Simulation summary

GGA-PBE run on NbTi₂ZrB₈ [Cmmm, orthorhombic] finished: mean atomic volume = 9 Å³/atom
PET-OMAD-S+D3(BJ) (machine-learned potential) run on BiLi₉Sb₂ [Immm, orthorhombic] finished: mean atomic volume = 16 Å³/atom
GGA-PBEsol run on GaInAl₃P₃As₂ [Pm, monoclinic] finished: mean atomic volume = 22 Å³/atom
MACE-MPA-0 (machine-learned potential) run on pseudocubic In₂CdSe₄ finished: mean atomic volume = 31 Å³/atom